First-principles data

Q: What does r2SCAN give for an O atom (bonded to 2 In and 1 Ga; 2.55 Å from the defect) at interstitial H (charge -1; as H on metal; nearest metals Ga at 1.6 Å, In at 2.5 Å, Ga at 2.7 Å, Ga at 2.8 Å and In at 3.5 Å) in In-Ga-O in the amorphous phase (In:Ga at. ratio 1:2) (remark: such values missed their lab check; a learned potential made the glass; usually not the lowest form at this charge; includes a lasting rearrangement of the glass)?
A: The C_Q (e²qQ/h) of ¹⁷O is 4.03 MHz and the asymmetry parameter η of the electric field gradient tensor is 0.40.

Task: estimate the r2SCAN+rVV10 result for SiH2Cl2 adsorbed on monolayer MoSe2 (freestanding) (coverage 0.66 per nm², intact) (remark: not checked against measurements).
Answer: binding energy to the surface (negative if bound) -0.32 eV